Calculated properties

1. Hf7C3 (space group R-3m, no. 166), Ta_{Hf} center (site 4 of 4), 1 in 28: DFT (r2SCAN) substitutional energy 0.32 eV
2. In5NAs4 (space group Imm2, no. 44), Hg_{In} center (next to 2 N), 1 in 15: r2SCAN+rVV10 (remark: doubtful: it includes the strain energy of another functional's geometry) substitutional energy 1.53 eV
3. Ni2NbTi (space group Imma, no. 74): hybrid DFT (HSE06) average volume per atom 13.8 Å³ per atom
4. GeSi4O10 (space group Cm), F substituting for O (site 3 of 7), 1 in 20: SevenNet-0+D3(BJ) (machine-learned potential) substitutional energy 1.66 eV
5. ZnInScSe3 (001) surface (space group P21/m, no. 11), 9.7 Å film: DFT (PBEsol) theoretical band gap 1.18 eV
6. Mo5Nb4Ti (110) surface (space group P4/mmm, no. 123), 4.5 Å film: HSEsol (remark: doubtful: it includes the strain energy of another functional's geometry) surface formation energy 2.97 J m-2
7. LaYCoIn (space group Cmc21): DFT (r2SCAN) heat of formation -0.27 eV per atom
8. Mo3S2SeTe3 (space group Cm): DFT (LDA) theoretical band gap 0.66 eV
9. Ta2HfSi2 (space group P4/mbm, no. 127), neutral V_{Hf} center, 30-atom cell, from the pure elements: SevenNet-0 (machine-learned potential) ΔEf 3.14 eV
10. TiTl2LiCl6 (space group R-3, no. 148): r2SCAN+rVV10 (remark: doubtful: the run may have ended in a false, metastable or unconverged electronic or spin state) near-Fermi-level density of states (DOS, window half-width ≈ 0.2 eV) 0.500 states/eV per atom
11. AgPt, slab cut parallel to the (10-11) plane, about 9 Å thick ({20-21} on the underlying hexagonal axes), with Cu for the outermost Ag: DFT (r2SCAN) near-Fermi-level density of states (DOS, window half-width ≈ 0.2 eV) 0.740 states/eV per atom
12. GaTi2N (space group P63/mmc, no. 194), Sn_{Ga} center, 1 in 8: DFT (r2SCAN) cell length a 3.001 Å, c lattice constant 13.38 Å, average bond length at the dopant site (12 nearest neighbors) 2.916 Å, change in cell volume per atom 1.235 %
13. WNb5C2N4 (space group Imm2, no. 44), Ta_{Nb} center (site 1 of 3), 1 in 10: rev-vdW-DF2 near-Fermi-level density of states (DOS, window half-width ≈ 0.4 eV) 0.321 states/eV per atom
14. Co3Fe (11-20) surface (space group R-3m, no. 166), 6.2 Å film: HISS magnetic moment 2.25 μ_B/atom
15. Sc3Y4 (101) surface (space group I4/mmm, no. 139), 6.8 Å film: DFT (r2SCAN) (remark: doubtful: it includes the strain energy of another functional's geometry) surface formation energy 1.15 J m-2
16. CuRhCa3 (001) surface (space group Pmmn, no. 59), 19.4 Å film: rVV10 (remark: doubtful: it includes the strain energy of another functional's geometry) surface formation energy 0.71 J m-2